Simulation summary

[ωB97M-V//ωB97X-D3(BJ)] gaseous TePhCl, name: chloro(phenyl)tellurium (remark: not checked against measurements): vertical ionization potential = 8.20 eV, first adiabatic ionization energy = 7.94 eV, electron affinity (vertical) = 0.63 eV, adiabatic electron affinity Eea = 1.67 eV, anion vertical detachment energy = 2.74 eV
[PBE0-D3(BJ)//ωB97X-D3(BJ)] gaseous Co(iPr-amd)2, name: bis(N,N'-diisopropylacetamidinato)cobalt (remark: not checked against measurements; not a one-electron transition, so may not be a spectrum's first strong band): vertical ionization potential = 6.43 eV
[CCSD(T)//ωB97X-D3(BJ)] gaseous Ir(Me-amd), name: (N,N'-dimethylacetamidinato)iridium (remark: not checked against measurements): vertical ionization potential = 6.20 eV, first adiabatic ionization energy = 6.11 eV, electron affinity (vertical) = 0.31 eV
[CCSD(T)//ωB97X-D3(BJ)] gaseous Ag(dmae), name: (2-dimethylaminoethoxo)silver (remark: not checked against measurements): vertical ionization potential = 7.62 eV, electron affinity (vertical) = 0.63 eV, electron affinity (adiabatic, anion rearranged) = 0.90 eV, VDE (rearranged anion) = 1.50 eV
[ωB97M-V//ωB97X-D3(BJ)] gaseous Zr(OMe)4(PH3), name: tetramethoxo(phosphine)zirconium (remark: not checked against measurements): vertical ionization potential = 9.30 eV, adiabatic ionisation energy (cation relaxes to weakly associated fragments) = 7.61 eV
[ωB97M-V//ωB97X-D3(BJ)] gaseous TeCl(OtBu), name: (tert-butoxo)chlorotellurium (remark: not checked against measurements): vertical ionization potential = 8.26 eV, first adiabatic ionization energy = 8.09 eV, electron affinity (vertical) = 0.31 eV, adiabatic electron affinity Eea = 1.94 eV, anion vertical detachment energy = 3.35 eV
[ωB97M-V//ωB97X-D3(BJ)] gaseous WO2(NEt2)2, name: bis(diethylamido)dioxotungsten (remark: not checked against measurements): vertical ionization potential = 8.19 eV, first adiabatic ionization energy = 7.92 eV, adiabatic electron affinity Eea = 0.63 eV, anion vertical detachment energy = 1.70 eV
[ωB97M-V//ωB97X-D3(BJ)] gaseous CrO2(OH)(OiPr), name: hydroxo(isopropoxo)dioxochromium (remark: not checked against measurements; the double hybrid and the other functionals disagree): vertical ionization potential = 10.69 eV, electron affinity (vertical) = 2.08 eV, adiabatic electron affinity Eea = 2.93 eV, anion vertical detachment energy = 3.91 eV
[B2GP-PLYP-D3(BJ)//ωB97X-D3(BJ)] gaseous RhCp(vtms), name: (cyclopentadienyl)(vinyltrimethylsilane)rhodium (remark: not checked against measurements): vertical ionization potential = 6.62 eV, first adiabatic ionization energy = 6.38 eV, electron affinity (adiabatic, anion rearranged) = 0.88 eV, VDE (rearranged anion) = 1.70 eV
[ωB97M-V//ωB97X-D3(BJ)] gaseous YCp2Br, name: bromobis(cyclopentadienyl)yttrium (remark: not checked against measurements): vertical ionization potential = 8.50 eV, first adiabatic ionization energy = 8.18 eV, electron affinity (vertical) = 0.32 eV, adiabatic electron affinity Eea = 0.49 eV, anion vertical detachment energy = 0.50 eV
[r²SCAN-D4//ωB97X-D3(BJ)] gaseous MgCp(iPr), name: (cyclopentadienyl)(isopropyl)magnesium (remark: not checked against measurements): vertical ionization potential = 7.70 eV, first adiabatic ionization energy = 6.96 eV
[r²SCAN-D4//ωB97X-D3(BJ)] gaseous WF6(thf), name: hexafluoro(tetrahydrofuran)tungsten (remark: not checked against measurements): vertical ionization potential = 10.53 eV, adiabatic ionisation energy (cation relaxes to weakly associated fragments) = 8.93 eV, electron affinity (vertical) = 1.19 eV, adiabatic electron affinity (optimised anion fragmented but still loosely held together) = 2.71 eV, vertical detachment energy of the anion (weakly bound fragments) = 3.35 eV
[ωB97M-V//ωB97X-D3(BJ)] gaseous Al(OH)(Me-amd)2, name: bis(N,N'-dimethylacetamidinato)(hydroxo)aluminium (remark: not checked against measurements): vertical ionization potential = 7.47 eV, first adiabatic ionization energy = 7.04 eV
[CCSD(T)//ωB97X-D3(BJ)] gaseous HfCp(NMe2), name: (cyclopentadienyl)(dimethylamido)hafnium (remark: not checked against measurements): vertical ionization potential = 6.08 eV, adiabatic IP (cation undergoes rearrangement) = 5.51 eV, electron affinity (vertical) = 0.38 eV
[CCSD(T)//ωB97X-D3(BJ)] gaseous Fe(CO)3(NH3), name: amminetricarbonyliron (remark: not checked against measurements; spin-contaminated): vertical ionization potential = 7.12 eV, electron affinity (vertical) = 0.31 eV, adiabatic electron affinity Eea = 0.82 eV, anion vertical detachment energy = 1.22 eV
[CCSD(T)//ωB97X-D3(BJ)] gaseous Se(NH2)(OtBu), name: amido(tert-butoxo)selenium (remark: not checked against measurements): vertical ionization potential = 8.50 eV, first adiabatic ionization energy = 7.89 eV, adiabatic electron affinity Eea = 0.22 eV, anion vertical detachment energy = 2.08 eV
[PBE0-D3(BJ)//ωB97X-D3(BJ)] gaseous SiF3(hmds), name: (bis(trimethylsilyl)amino)trifluorosilane (remark: not checked against measurements): vertical ionization potential = 9.21 eV, first adiabatic ionization energy = 8.77 eV
[PBE0-D3(BJ)//ωB97X-D3(BJ)] gaseous Pd(MeCp)(allyl), name: (allyl)(methylcyclopentadienyl)palladium (remark: not checked against measurements): vertical ionization potential = 6.94 eV, first adiabatic ionization energy = 6.60 eV, electron affinity (adiabatic, anion rearranged) = 0.49 eV, VDE (rearranged anion) = 1.04 eV
[CCSD(T)//ωB97X-D3(BJ)] gaseous HfCp(OMe), name: (cyclopentadienyl)(methoxo)hafnium (remark: not checked against measurements): vertical ionization potential = 6.23 eV, first adiabatic ionization energy = 5.95 eV, electron affinity (vertical) = 0.31 eV, adiabatic electron affinity Eea = 0.37 eV, anion vertical detachment energy = 0.40 eV
[CCSD(T)//ωB97X-D3(BJ)] gaseous VH(NHMe)3, name: hydridotris(methylamido)vanadium (remark: not checked against measurements; a large triples correction): vertical ionization potential = 6.75 eV, first adiabatic ionization energy = 6.08 eV, anion vertical detachment energy = 1.27 eV
[PBE0-D3(BJ)//ωB97X-D3(BJ)] gaseous SiCl3(iPr-amd), name: trichloro(N,N'-diisopropylacetamidinato)silane (remark: not checked against measurements): vertical ionization potential = 8.45 eV, first adiabatic ionization energy = 8.07 eV, adiabatic electron affinity Eea = 0.42 eV, anion vertical detachment energy = 1.80 eV
[r²SCAN-D4//ωB97X-D3(BJ)] gaseous S(OiPr)2, name: diisopropoxosulfur (remark: not checked against measurements): vertical ionization potential = 8.05 eV, first adiabatic ionization energy = 7.39 eV, adiabatic electron affinity Eea = 0.43 eV, anion vertical detachment energy = 2.38 eV
[B2GP-PLYP-D3(BJ)//ωB97X-D3(BJ)] gaseous CoCp(CO)(CNMe), name: carbonyl(cyclopentadienyl)(methyl isocyanide)cobalt (remark: the double hybrid and the other functionals disagree; an electronic state is unsure): vertical ionization potential = 7.42 eV
[ωB97M-V//ωB97X-D3(BJ)] gaseous V(OH)(OEt)3, name: triethoxo(hydroxo)vanadium (remark: not checked against measurements): vertical ionization potential = 7.84 eV, first adiabatic ionization energy = 7.06 eV, electron affinity (vertical) = 0.51 eV, adiabatic electron affinity Eea = 1.51 eV, anion vertical detachment energy = 2.26 eV
[r²SCAN-D4//ωB97X-D3(BJ)] gaseous MnMe(CO)4, name: tetracarbonyl(methyl)manganese (remark: not checked against measurements; this method's vertical and adiabatic electronic energies are in an impossible order, so at least one is poor): vertical ionization potential = 8.69 eV
[CCSD(T)//ωB97X-D3(BJ)] gaseous YH(OEt)2, name: diethoxohydridoyttrium (remark: not checked against measurements): vertical ionization potential = 8.80 eV, first adiabatic ionization energy = 8.24 eV, electron affinity (vertical) = 0.29 eV, adiabatic electron affinity Eea = 0.61 eV, anion vertical detachment energy = 0.78 eV
[CCSD(T)//ωB97X-D3(BJ)] gaseous Cr(C6H6), name: (benzene)chromium (remark: not checked against measurements): vertical ionization potential = 5.41 eV, first adiabatic ionization energy = 5.18 eV, electron affinity (vertical) = 0.06 eV, adiabatic electron affinity (optimised anion fragmented but still loosely held together) = 0.47 eV, vertical detachment energy of the anion (weakly bound fragments) = 0.75 eV
[r²SCAN-D4//ωB97X-D3(BJ)] gaseous Co(tBu-dad)2, name: bis(1,4-di-tert-butyl-1,4-diazabutadiene)cobalt (remark: not checked against measurements): vertical ionization potential = 5.56 eV, first adiabatic ionization energy = 5.61 eV, electron affinity (vertical) = 0.51 eV, adiabatic electron affinity Eea = 0.70 eV, anion vertical detachment energy = 0.82 eV
[r²SCAN-D4//ωB97X-D3(BJ)] gaseous RhCp(vtms)(CO), name: carbonyl(cyclopentadienyl)(vinyltrimethylsilane)rhodium (remark: not checked against measurements): vertical ionization potential = 7.29 eV, first adiabatic ionization energy = 6.83 eV, adiabatic electron affinity Eea = 0.52 eV, anion vertical detachment energy = 1.21 eV
[ωB97M-V//ωB97X-D3(BJ)] gaseous Y(NH2)(OEt)2, name: amidodiethoxoyttrium (remark: not checked against measurements): vertical ionization potential = 8.73 eV, first adiabatic ionization energy = 7.98 eV, electron affinity (vertical) = 0.04 eV, adiabatic electron affinity Eea = 0.28 eV, anion vertical detachment energy = 0.47 eV
[CCSD(T)//ωB97X-D3(BJ)] gaseous GeCl2(OMe2), name: dichloro(dimethyl ether)germanium (remark: not checked against measurements): vertical ionization potential = 9.45 eV, first adiabatic ionization energy = 8.68 eV, adiabatic electron affinity (optimised anion fragmented but still loosely held together) = 1.02 eV, vertical detachment energy of the anion (weakly bound fragments) = 1.90 eV
[B2GP-PLYP-D3(BJ)//ωB97X-D3(BJ)] gaseous Ge(OH)(iPr-amd), name: (N,N'-diisopropylacetamidinato)(hydroxo)germanium (remark: not checked against measurements): vertical ionization potential = 7.93 eV, first adiabatic ionization energy = 7.28 eV